Computed values

- the reaction Al(N(CH3)2)3* → Al(N(CH3)2)2* + N(CH3)2* on Al-terminated θ-CuAl2(001) precovered with 21.9 Cu per nm², 1.83 nm² cell: RPBE//rev-vdW-DF2 (remark: the layer has a lower arrangement that the search missed; the surface itself rearranges; the layer rearranges into a lower form than its reference; the layer is metastable) ETS relative to the gas-phase reactant -0.20 eV, coverage-induced shift of the transition-state energy from its clean-surface value, both relative to the gas phase 0.28 eV
- zinc-blende ZnS (F-43m), interstitial Mo: DD-RSH-CAM (remark: a lower state may be missing; this method missed its lab check) most positive thermodynamically stable charge state 3 e, minimum stable charge q_min 0.00 e
- amorphous In-Ga-Zn-O (In:Ga:Zn = 1:3:2), O atom (neighbours Ga at 1.83 Å (which has 4 O), Ga at 1.88 Å (3 O), Zn at 2.00 Å (4 O); 3.03 Å from the defect) at an O vacancy holding one H (charge 0; as H on metal; the missing O was bonded to 1 In and 2 Ga; nearest metals Ga at 1.7 Å, In at 2.2 Å, Ga at 2.8 Å, Ga at 2.8 Å and Ga at 3.3 Å): LAK on r²SCAN geometries (remark: a learned potential made the glass; this form is never the stable one in HSE06) s-orbital spin population in the atom's PAW sphere 0.008 electrons, p contribution to the atom's net spin in its projector augmented-wave (PAW) sphere 0.062 electrons
- bare cubic TaN(100), distorted, surface Ta atom (bonded to 5 N, and to O of the adsorbate; 0.4 Å below the adsorbate-free surface's top heavy atom; one of 2 alike) beside intact adsorbed O3, coverage 0.65 per nm²: PBEsol ΔSCF on r²SCAN+rVV10 geometries (remark: its lab check passed, but had no case like this; the thin slab distorts; the surface is metastable, as it has a lower form; the slab is probably too thin, so it may be 0.4 eV off; at best metastable, as a reacted form is lower) Ta 4f7/2 chemical shift referenced to the substrate's own Ta 4f7/2 line -0.12 eV
- gas-phase reaction W(OH)F5 + H2O → W(OH)2F4 + HF: ωB97X-D3(BJ) W-O bond length in the first product (bond formed by the reaction) 1.84 Å, MBO of the newly formed W–O bond in product 1 1.26, W Hirshfeld charge (first product) 0.93 e, H-F bond length in the second product (bond formed by the reaction) 0.93 Å, second-product Mayer bond order for the newly created H–F bond 0.97
- amorphous In-Ga-Zn-O (In:Ga:Zn = 2:1:3), O atom (bonded to 2 In and 2 Zn; 2.33 Å from the defect) at an O vacancy holding one H (charge -1; as H on metal; the missing O was bonded to 2 In and 2 Zn; nearest metals Zn at 1.7 Å, In at 1.8 Å, Zn at 2.0 Å, In at 2.4 Å and In at 3.5 Å): LAK on r²SCAN geometries (remark: such values missed their lab check; a learned potential made the glass; it may ionize in a larger cell; metals trap two of the electrons, and in HSE06 such forms are almost never as stable as charge +1) ¹⁷O quadrupolar coupling constant C_Q 2.29 MHz
- clean (-111) face of HfO2 in the monoclinic phase, C atom (in C2H6N; bonded to 3 H and N; one of 2 alike) of the adsorbed product of the step ZrCp(NMe2)3 → Zr(C5H5)(NMe2)2* + NMe2*, coverage = 0.76/nm2: r²SCAN on r²SCAN+rVV10 geometries (remark: the product may have lower forms) ground-state Bader charge of C 0.39 e, final-state Bader charge of C, including the core-hole charge -0.76 e, adsorbate's uptake of Bader electrons in response to core ionisation (overstates the charge transfer) 0.18, spread of initial-state C 1s binding-energy shifts over like sites (maximum minus minimum) 0.14 eV
- p(2×2)-O on Ir(111) at a quarter monolayer in fcc hollows, band of the bend of OH bonded to two Ir (mixed with the bend of CH bonded to two C and Ru; the higher in wavenumber of 2 such; one mode per cell) at the reacting site after the step RuCp2 → C10H9Ru* + H* (RuCp2 dissociates at a C-H bond of a ring), simulation cell of 1.0 nm²: DFT-PBEsol (remark: not checked against measurements; the product may have lower forms) per-cell infrared absorption intensity for light polarized normal to the surface 3.5 km/mol
- reorganized amorphous Si3N4 network with fluorine and NH present, one impact of a neutral 5 eV H atom, normal incidence, aim point 0.1 Å from the highest-lying Si, line–atom distances 0.69 Å (F, 0.6 Å above top) and 0.10 Å (Si, 0.8 Å below top), 0 K slab, depth = distance below the highest host atom, negative when above: r²SCAN molecular dynamics (remark: one trajectory, not a mean; a learned potential made the glass) distance from the impinging particle to its closest neighbor after 14.6 fs of simulation time 1.57 Å, distance from the impinging particle to its closest neighbor after 16.9 fs of simulation time 1.70 Å, distance from the impinging particle to its closest neighbor after 24.1 fs of simulation time 0.93 Å, distance from the impinging particle to its closest neighbor after 26.4 fs of simulation time 1.18 Å, distance from the impinging particle to its closest neighbor after 36.7 fs of simulation time 2.54 Å, distance from the impinging particle to its closest neighbor after 44.1 fs of simulation time 1.52 Å
- (101) surface of α-cristobalite SiO2 with a single-silanol density of 4.9 nm⁻², C atom (in C8H17N2Ni; bonded to 2 N and C) of the adsorbed product of the step O-H* + Ni(iPr-amd)2 → O-Ni(iPr-amd)* + HiPr-amd (iPr-amd = N,N'-diisopropylacetamidinato), coverage = 0.61/nm2: r²SCAN ΔSCF on r²SCAN+rVV10 geometries (remark: not checked against measurements; the product may have lower forms; less sure, as electrons probably drifted into a level that the hole pulls down) ΔEB(C 1s) relative to C bound to 4 H in CH4(g) 1.58 eV, electronic relaxation part of the carbon 1s XPS shift, referenced to C attached to 4 H in CH4 vapour -2.15 eV
- amorphous Ga-Zn-O with Ga:Zn = 1:1, Ga atom (bonded to 4 O; 3.66 Å from the defect) at interstitial H (charge -1; as a hydroxyl; nearest metals Ga at 2.5 Å, Zn at 2.6 Å, Zn at 2.7 Å, Ga at 2.7 Å and Ga at 3.6 Å): LAK on r²SCAN geometries (remark: such values missed their lab check; a learned potential made the glass; metals trap two of the electrons; includes a lasting rearrangement of the glass) gallium-71 quadrupolar coupling C_Q 26.3 MHz
- amorphous In-Ga oxide (In:Ga = 1:5), O atom (bonded to 3 Ga; 3.59 Å from the defect) at interstitial H (charge +1; as a hydroxyl; nearest metals Ga at 2.3 Å, Ga at 2.5 Å, In at 2.5 Å, Ga at 2.6 Å and Ga at 3.0 Å): HSE06 on r²SCAN geometries (remark: such values missed their lab check; a learned potential made the glass) ¹⁷O quadrupolar coupling constant C_Q 5.25 MHz